crystal, system, functional, shortest nonbonded distance from adsorbate N to surface Hf [Å]
"pyridine adsorbed on chlorinated monoclinic HfO2(-111), with 2.3 terminal Cl and 6.9 bridging Cl per nm²", molecularly adsorbed at 0.76 per nm², r2SCAN+rVV10, 3.68